First-principles data

PET-OMAD-S (machine-learned potential) run on Cu2SrS2 (I4/mmm, tetragonal) (remark: without LO-TO splitting) finished: top zone-centre optical mode = 304 cm⁻¹
GGA-PBEsol run on PdScNS (P4/mmm, tetragonal) (remark: without LO-TO splitting) finished: top zone-centre optical mode = 368 cm⁻¹
PET-MAD-S 1.6 (machine-learned potential) run on ordered PbZn2S0.5Se2.5 (Cm, monoclinic) (remark: without LO-TO splitting) finished: top zone-centre optical mode = 305 cm⁻¹
GGA-PBEsol run on AuYO2 (P63/mmc, hexagonal), (0001) in-plane biaxial strain of +0.5% (remark: without LO-TO splitting) finished: top zone-centre optical mode = 683 cm⁻¹
MACE-MPA-0 (machine-learned potential) run on Zn4PbS3Se2 (R3m, rhombohedral) (remark: without LO-TO splitting) finished: top zone-centre optical mode = 310 cm⁻¹
SevenNet-0 (machine-learned potential) run on Al5GaPBi2Sb3 (Cm) (remark: without LO-TO splitting) finished: top zone-centre optical mode = 359 cm⁻¹
GGA-PBEsol run on AlZn4Au5 (P4/mmm, tetragonal) (remark: without LO-TO splitting) finished: top zone-centre optical mode = 245 cm⁻¹
DFT-LDA run on HgAg2SiS2Se2 (Fmm2, orthorhombic) (remark: without LO-TO splitting) finished: top zone-centre optical mode = 469 cm⁻¹
GGA-PBEsol run on GaNiFeTi (F-43m, cubic) (remark: not the ground state; without LO-TO splitting) finished: top zone-centre optical mode = 268 cm⁻¹
MACE-MPA-0 (machine-learned potential) run on ordered Mg0.2Cd0.8O (I4/m, tetragonal) (remark: without LO-TO splitting) finished: top zone-centre optical mode = 405 cm⁻¹
PET-OMat-S (machine-learned potential) run on Pd2Fe5Mn (I4/mmm, tetragonal) (remark: without LO-TO splitting) finished: top zone-centre optical mode = 283 cm⁻¹
rVV10 run on PtWS3Se (P3m1, trigonal) (remark: without LO-TO splitting) finished: top zone-centre optical mode = 330 cm⁻¹
PET-OMat-S (machine-learned potential) run on AlGa4Sb3As2 (R3m) (remark: without LO-TO splitting) finished: top zone-centre optical mode = 348 cm⁻¹
GGA-PBEsol run on NbSr3N3 (Cmcm, orthorhombic) (remark: without LO-TO splitting) finished: top zone-centre optical mode = 744 cm⁻¹
PET-OMAD-S (machine-learned potential) run on MgHgCdSe3 (P3m1) (remark: without LO-TO splitting) finished: top zone-centre optical mode = 293 cm⁻¹
vdW-DF3-opt2 run on TiPt2Al (P4/mmm), -3% biaxial strain in the (001) plane (remark: without LO-TO splitting) finished: top zone-centre optical mode = 352 cm⁻¹
GGA-PBEsol run on BiSnIn (I4mm, tetragonal) (remark: without LO-TO splitting) finished: top zone-centre optical mode = 100 cm⁻¹
MACE-MPA-0 (machine-learned potential) run on AgAlZrTe4 (I-4) (remark: without LO-TO splitting) finished: top zone-centre optical mode = 250 cm⁻¹
GGA-PBEsol run on UCr2 (Fd-3m) (remark: without LO-TO splitting) finished: top zone-centre optical mode = 394 cm⁻¹
PET-OMat-S (machine-learned potential) run on Rh3SnTa12 (Fm-3, cubic) (remark: without LO-TO splitting) finished: top zone-centre optical mode = 244 cm⁻¹
PET-OMAD-S (machine-learned potential) run on Cd2PbSe2Te (Immm, orthorhombic) (remark: without LO-TO splitting) finished: top zone-centre optical mode = 150 cm⁻¹
MACE-MPA-0 (machine-learned potential) run on Pt2Nb5 (I4/mmm, tetragonal) (remark: without LO-TO splitting) finished: top zone-centre optical mode = 211 cm⁻¹
PET-OMat-S (machine-learned potential) run on CuCo4WNb2 (Pmmm, orthorhombic) (remark: without LO-TO splitting) finished: top zone-centre optical mode = 242 cm⁻¹
MACE-MPA-0 (machine-learned potential) run on Sn2Co2Ni (Pmma, orthorhombic) (remark: without LO-TO splitting) finished: top zone-centre optical mode = 256 cm⁻¹
MACE-MPA-0 (machine-learned potential) run on PtCuMnMg (F-43m, cubic) (remark: not the ground state; without LO-TO splitting) finished: top zone-centre optical mode = 288 cm⁻¹
MACE-MPA-0 (machine-learned potential) run on NiGaO3 (P63/mmc) (remark: without LO-TO splitting) finished: top zone-centre optical mode = 609 cm⁻¹
DFT-LDA run on TaLi3Se4 (I-42m, tetragonal) (remark: without LO-TO splitting) finished: top zone-centre optical mode = 342 cm⁻¹
SevenNet-0 (machine-learned potential) run on TlZr2N MAX phase (remark: without LO-TO splitting) finished: top zone-centre optical mode = 403 cm⁻¹
GGA-PBEsol run on Ba4Ga (I4/m) (remark: without LO-TO splitting) finished: top zone-centre optical mode = 108 cm⁻¹
EAM (force field) run on Co2Pt2Ni3 (C2/m) (remark: without LO-TO splitting) finished: top zone-centre optical mode = 263 cm⁻¹
SevenNet-l3i5 (machine-learned potential) run on SnIrF6 (R-3) (remark: without LO-TO splitting) finished: top zone-centre optical mode = 524 cm⁻¹
HSE06+D3(BJ) run on C2H5Cl (P21/c, monoclinic) (remark: without LO-TO splitting) finished: top zone-centre optical mode = 3186 cm⁻¹